Calculated properties

With ωB97X-D3(BJ), we obtain for the complex of Re(C2H5)F5 with Zn(C2H5)F formed when ReF6 and Zn(C2H5)2 exchange ligands in the gas phase (spin-1/2 state) a Zn-F bond distance (bond that forms during the reaction) of 2.05 Å and a bond order (Mayer) of the Zn–F bond formed on going from reactants to products of 0.29.